Calculated properties

monoclinic HfO2 (P21/c), Si on Hf's site next to Ti on Hf's site, charge +1, spin 1/2, about C1 symmetry, nucleus: Si with 5 O at 1.70 to 1.88 Å, part of the defect, 1.77 Å from the atom with the most spin by r²SCAN on HSE06 geometries (remark: a lower, rearranged state exists) → net spin on the atom (in its Voronoi cell) -0.007 electrons
4H-SiC, rhodium in an interstitial position, 4H polytype, charge 0, spin 1/2, about C1 symmetry, nucleus: Si with 4 C at 1.85 to 2.03 Å and 1 Rh at 2.26 Å, 1.97 Å from the atom with the most spin by r²SCAN on HSE06 geometries → net spin on the atom (in its Voronoi cell) 0.002 electrons